Simulation summary

We ran r²SCAN+rVV10 on monoclinic Ag2CdGeTe2Se2 (space group C2, No. 5) and found that its formation energy is -0.25 eV/atom.
We ran DFT-r2SCAN on BaCa2 (space group P-3m1) and found that its formation energy is 0.04 eV/atom.
When chalcopyrite ZnGeSb2 is calculated with r²SCAN+rVV10, the formation energy is -0.03 eV/atom.
We ran DFT-r2SCAN on orthorhombic TmPdGa2 (space group Cmcm, No. 63) and found that its formation energy is -0.86 eV/atom.
When rhombohedral CaPr2Ni2 (space group R-3m, No. 166) is calculated with DFT-r2SCAN, the formation energy is -0.18 eV/atom.
When trigonal bismuth pyrotitanate (space group P31, No. 144) is calculated with DFT-r2SCAN, the formation energy is -2.41 eV/atom.
We ran DFT-r2SCAN on cubic Sc6Ti2N7 (space group Fm-3m, No. 225) and found that its formation energy is -1.94 eV/atom.
When SrCaCuSi (space group R3m) is calculated with r²SCAN+rVV10, the formation energy is -0.36 eV/atom.